Calculated properties

[LDA] (11-20) rhombohedral RbLi2SbBr6 surface (R-3), film thickness 10.3 Å: electron affinity = 4.11 eV
[r2SCAN] sodium lithium lead antimonide (Na2Li2PbSb2), (10-11) surface slab, around 8 Å in thickness, indices relative to the ordered structure's axes, outermost Li exchanged for Cu: electron affinity = 3.47 eV
[vdW-DF2] (100) monoclinic K2CdSbH surface (P21/m), film thickness 14.1 Å: electron affinity = 2.08 eV
[HISS] Rb4NiO4 (C2/m), (010) surface, 12.7 Å film (remark: doubtful: this k-mesh is coarse for a metal): electron affinity = 3.61 eV
[HISS+SOC] monoclinic magnesium hafnium oxide (Mg2HfO4) (C2/m), (100) face, film thickness 10.6 Å: electron affinity = 1.57 eV
[HSE06] orthorhombic LaAuIn intermetallic (Pnma), (010) face, film thickness 9.6 Å: electron affinity = 3.51 eV
[HLE17] rhombohedral silicon phosphide (SiP) (R3m), ultrathin sheet, 2 monolayers: electron affinity = 5.18 eV
[AM05] Mg2Pb3S3Se2 (R-3m), (11-20) surface, 8.0 Å film: electron affinity = 3.04 eV
[SOGGA] (001) monoclinic Nb2O2F3 surface (C2/c), film thickness 10.7 Å: electron affinity = 3.86 eV
[r2SCAN] lisiguangite (CuPtBiS3), (001) face, film thickness 12.5 Å: electron affinity = 4.30 eV
[r2SCAN+D4] monoclinic potassium silver gold sulfide (K2AgAuS2) (C2/m), (010) face, film thickness 12.6 Å: electron affinity = 2.25 eV
[HISS] monoclinic sodium aluminum selenide (NaAlSe2) (C2/m), (001) face, film thickness 16.9 Å: electron affinity = 3.19 eV